DFT results

formula & case & theory & remark & result \\
\hline
amorphous-phase InGaZnO4 & O atom (bonded to 3 In and 1 Zn at 2.06 to 2.24 Å), sample 8, generated by quenching, no defect introduced & HSE06 on r2SCAN geometries & such values missed their lab check; a learned potential made the glass; the sign means little, as η is near 1 & C_Q(¹⁷O) -3.14 MHz \\
a-InGaO (In:Ga = 1:1) & O atom (bonded to 1 In and 2 Ga at 1.80 to 2.09 Å), sample 1, generated by quenching, no defect introduced & DFT-r2SCAN & such values missed their lab check; a learned potential made the glass & C_Q(¹⁷O) 2.96 MHz; ηQ 0.86 \\
amorphous oxide with a metal composition of In:Ga:Zn = 1:3:2 & O atom (bonded to 2 Ga and 1 Zn at 1.83 to 2.04 Å), sample 3, generated by quenching, no defect introduced & LAK on r2SCAN geometries & such values missed their lab check; a learned potential made the glass; the sign means little, as η is near 1 & C_Q(¹⁷O) -4.35 MHz \\
a-InZnO (In:Zn = 1:2) & O atom (bonded to 1 In and 3 Zn at 1.99 to 2.11 Å), sample 1, generated by quenching, no defect introduced & r2SCAN with semicore states & such values missed their lab check; a learned potential made the glass & C_Q(¹⁷O) 2.78 MHz \\